Calculated properties

Within Boltzmann equation in PET-MAD, on a structure that the potential relaxed and DFT didn't, calcite calcium carbonate (R-3c, No. 167) (temperature: 300) is found to have a fractional contribution of the wave-like channel to κ_ph at T = 300 K from the BTE using a machine-learning potential (MLP) of 15 %, a relative contribution of four-phonon processes to the scattering of heat-carrying modes at 300 K, from the Boltzmann transport equation with a machine-learned potential of 28 % and a cutoff MFP giving half of the total lattice thermal conductivity at 300 K by the BTE with a machine-learned force field of 6.3 nm. Ca3Pd4In4 (I-43m, No. 217) was studied in isotropic Eliashberg theory in PBEsol, where its isotropic Eliashberg T_c equals 0.0 K.